crystal & symmetry & case & method & remark & result \\
\hline
N$_5$Ti$_8$ & P$\bar{4}$m2 & -0.75% biaxial strain parallel to (100) & PET-MAD-S 1.6 (machine-learned potential) & - & mean atomic volume 11 Å³/atom \\
Al$_2$NbNi$_9$ & P4/mmm & under uniaxial strain of +1.5% in the [100] direction & PBEsol & doubtful & density of states N(E) averaged over approximately E$_F$ ± 0.4 eV 0.504 states/eV per atom \\
GeSi & Ama2 & [001]–[010] shear strain: +1.5% & MACE-MPA-0 (machine-learned potential) & - & lowest zone-center optical phonon frequency (negative if imaginary) 83.55 cm^-1 \\
F$_6$PtZn & R$\bar{3}$ & under uniaxial strain of +1% in the [11$\bar{2}$0] direction & GW (G₀W₀@PBE) & - & computed energy gap 5.1 eV \\
Ca$_3$Cl$_3$N & Pm$\bar{3}$m & - & HSE06@PBE & - & computed E$_g$ (direct) 2.767 eV \\
NbWS3Te & P3m1 & - & PBE+D3(BJ) & - & density of states N(E) averaged over approximately E$_F$ ± 0.2 eV 0.693 states/eV per atom \\
AlInO$_5$Zn$_2$ & P6$_3$/mmc & - & WC & doubtful & hole conductivity effective mass (directional harmonic mean) 1.380 mₑ \\
H$_4$HfV$_2$ & I4$_1$/a & - & PBE & - & mean atomic volume 8 Å³/atom \\